Crystal	Space group	Case	Method	Remark	Result
trigonal Sr3HfTi2O9	P-3m1	-	optB86b-vdW	-	hole mass (harmonic mean over directions) 1.168 m_e
tetragonal ScTaO4	P-4m2	-	LDA (VWN)	-	hole mass (harmonic mean over directions) 1.302 m_e
tetragonal SnSrHf2O6	P4/mmm	-	revPBE	doubtful	hole mass (harmonic mean over directions) 1.944 m_e
monoclinic ordered Ga0.625Al0.375N	Cm	-2.4% isotropic strain within the (001) plane	PBE	-	hole mass (harmonic mean over directions) 0.593 m_e; energy relative to the unstrained cell 18.22 meV/atom; mean in-plane stress, positive in tension -11.01 GPa
Hf3S5Se	-	2D sheet	PBEsol	-	hole mass (harmonic mean over directions) 0.230 m_e
tetragonal SnZnO2	P4mm	at a pressure of 4.5 GPa	rVV10	-	hole mass (harmonic mean over directions) 0.610 m_e
Pb4SSe2Te	Pm	-	rev-vdW-DF2	-	hole mass (harmonic mean over directions) 0.220 m_e
KBiCl4	-	2D sheet	PBE	-	hole mass (harmonic mean over directions) 4.590 m_e
rhombohedral LaYSc2O6	R32	-	PBEsol	-	hole mass (harmonic mean over directions) 0.794 m_e
Cu3NbSe2S2	Cmm2	-1% biaxial strain in the (001) plane	GLLB-SC	-	hole mass (harmonic mean over directions) 0.647 m_e
Sc2Ga2AlN5	C2/m	on the lattice of Sc2In2AlN5	PBEsol	-	hole mass (harmonic mean over directions) 0.405 m_e
K2La2Ti3O10	I4/mmm	+1.6% biaxial strain in the (110) plane	PBE	doubtful	hole mass (harmonic mean over directions) 1.927 m_e